DFT results

A C atom (in C3H6O; bonded to O and 2 C, and to C of the surface) of reacted acetone (turned into C4H9O (with CH3 from the slab, on Si)) on amorphous SiO2 with 4.1 Si-CH3 per nm² (coverage 0.69 per nm²) was studied in r²SCAN+rVV10 (remark: one small patch, and a learned potential made the glass; other products may be lower), where its internuclear distance of the carbon-oxygen bond equals 1.45 angstrom, its C–C bond length equals 1.52 angstrom, its C–C(surface) bond distance equals 1.52 angstrom and its height above the topmost non-hydrogen atom of the adsorbate-free surface equals 0.9 angstrom.